First-principles data

lutetium-doped ZrO₂, antipolar orthorhombic phase (Pbca), 6.25% of cation sites doped, 1.56% of oxygen sites vacant as compensation, polar-phase (001) in-plane lattice, ε_∥ = -2%, this phase in its lowest-energy epitaxial orientation, single quasirandom Zr₃₀Lu₂O₆₃ supercell by r2SCAN+rVV10 -> Bader charge of Lu (average) 2.20 e, Bader charge of Zr (average) 2.69 e, Bader charge of O (average) -1.35 e